Calculated properties

crystal, system, theory, remark, mean bond length in cation layer 7 (counted from the polarization's positive face) [Å], mean bond length in cation layer 8 (counted from the polarization's positive face) [Å]
Pca2_1 Hf0.5Zr0.5O2 (101) slab in vacuum (8 cation layers), "polar axis c, Hf and Zr in alternate planes, in-plane lattice relaxed, with areas as cut, with 1 × (OH⁻ added on the positive face and H⁺ added on the negative face) per 37 Å² cell", r²SCAN+rVV10, not checked against measurements, 2.123, 2.069